Relaxed structures from a DFT study of the reaction Al(N(CH3)2)3* → Al(N(CH3)2)2* + N(CH3)2* on Al/Ni-terminated NiAl(110) precovered with 3.0 CH2CHCH2 per nm²

They can include metastable forms and reference structures, such as a clean host or a free molecule. Learned potentials proposed many of the starting structures, and made any amorphous part.

A slab (Al56C15H25Ni56), relaxed in rev-vdW-DF2 with the first 56 atoms held:
152
Lattice="14.112 0 0 -4.704 11.6418 0 0 0 25" pbc="T T F"
Ni 0 0 6
Ni 7.056 0 6
Al 4.704 0.832 6
Al 11.76 0.832 6
Ni 2.352 1.663 6
Ni 9.408 1.663 6
Al 0 2.495 6
Al 7.056 2.495 6
Ni 4.704 3.326 6
Ni 11.76 3.326 6
Al 2.352 4.158 6
Al 9.408 4.158 6
Ni 0 4.989 6
Ni 7.056 4.989 6
Al -2.352 5.821 6
Al 4.704 5.821 6
Ni 2.352 6.652 6
Ni 9.408 6.652 6
Al 0 7.484 6
Al 7.056 7.484 6
Ni -2.352 8.316 6
Ni 4.704 8.316 6
Al 2.352 9.147 6
Al 9.408 9.147 6
Ni 0 9.979 6
Ni 7.056 9.979 6
Al -2.352 10.81 6
Al 4.704 10.81 6
Ni 3.528 0 8.037
Ni 10.584 0 8.037
Al 1.176 0.832 8.037
Al 8.232 0.832 8.037
Ni 5.88 1.663 8.037
Ni 12.936 1.663 8.037
Al 3.528 2.495 8.037
Al 10.584 2.495 8.037
Ni 1.176 3.326 8.037
Ni 8.232 3.326 8.037
Al -1.176 4.158 8.037
Al 5.88 4.158 8.037
Ni 3.528 4.989 8.037
Ni 10.584 4.989 8.037
Al 1.176 5.821 8.037
Al 8.232 5.821 8.037
Ni -1.176 6.652 8.037
Ni 5.88 6.652 8.037
Al 3.528 7.484 8.037
Al 10.584 7.484 8.037
Ni 1.176 8.316 8.037
Ni 8.232 8.316 8.037
Al -1.176 9.147 8.037
Al 5.88 9.147 8.037
Ni -3.528 9.979 8.037
Ni 3.528 9.979 8.037
Al 1.176 10.81 8.037
Al 8.232 10.81 8.037
Al 11.764 0.846 10.018
Ni 7.095 5.005 10.047
Al -2.339 5.825 10.033
Ni 9.428 6.66 10.015
Al 7.081 7.509 10.024
Ni -2.366 8.304 10.017
Ni 4.723 8.335 10.042
Al 9.401 9.137 10.047
Ni 7.059 9.998 10.038
Ni 9.395 11.614 10.001
Ni 7.09 0.016 10.118
Al 4.678 0.787 10.052
Ni 2.372 1.633 10.078
Ni 9.371 1.646 10.129
Al 0.018 2.485 10.086
Al 7.083 2.52 10.105
Ni 4.659 3.308 10.085
Ni 11.805 3.354 10.068
Al 9.41 4.14 10.077
Al 2.361 4.153 10.107
Ni -0.019 4.937 10.108
Al 4.706 5.801 10.059
Ni 2.341 6.642 10.058
Al 0.008 7.472 10.056
Al 2.356 9.15 10.087
Ni -0.007 9.944 10.081
Al -2.344 10.797 10.08
Al 4.688 10.793 10.113
Ni 10.667 0.034 11.94
Ni 5.819 1.65 11.912
Ni 10.635 5.025 11.929
Ni 5.967 6.701 11.925
Ni 12.918 1.62 11.967
Al 5.895 4.179 12.047
Ni -1.207 6.616 11.959
Al 3.587 7.446 12.004
Ni 8.248 8.338 11.997
Ni -3.578 9.918 11.963
Al 1.109 0.753 12.065
Al 10.63 2.506 12.069
Ni 1.182 3.265 12.053
Al 1.137 5.843 12.067
Al 8.277 5.906 12.123
Ni 1.176 8.317 12.12
Al -1.217 9.065 12.111
Al 1.147 10.837 12.054
Al 3.511 2.383 12.153
Ni 8.27 3.476 12.218
Ni 3.564 5.08 12.197
Al 10.587 7.47 12.224
Al 5.92 9.159 12.156
Ni 3.525 9.881 12.211
Al 8.236 10.804 12.235
Ni -1.197 11.503 12.215
Al 8.255 0.803 12.253
Al -1.175 4.126 12.541
C 2.558 3.123 13.925
H 1.504 3.501 13.992
C 3.525 4.207 14.146
C 1.457 8.64 14.114
C 2.435 9.731 14.129
C 8.654 2.747 14.212
C 7.834 3.894 14.236
C 3.161 5.569 14.177
C 3.84 9.549 14.232
C 8.148 1.368 14.251
C -1.436 11.374 14.262
H 2.317 0.27 14.424
H 9.716 2.89 14.449
H 2.115 5.791 14.428
H 2.04 10.724 14.39
H 6.792 3.767 14.547
H 4.51 3.916 14.529
H 4.203 8.559 14.531
H 7.101 1.313 14.585
H 2.652 2.27 14.609
C -1.297 4.089 14.622
H 8.275 4.842 14.559
H 3.885 6.275 14.596
H 1.824 7.716 14.575
H 0.498 8.919 14.564
H -1.632 10.343 14.601
H 4.446 10.365 14.628
H 8.785 0.702 14.85
H 4.617 1.38 14.813
H 11.723 4.011 14.763
H -0.821 3.17 14.998
H -1.317 6.238 15.012
C 4.353 0.343 15.06
C -0.772 5.313 15.247
C 0.311 5.402 16.041
C 0.322 11.394 16.062
H 0.885 4.516 16.328
H 0.115 10.365 16.364
H 0.631 6.358 16.461
H 5.799 0.284 16.62
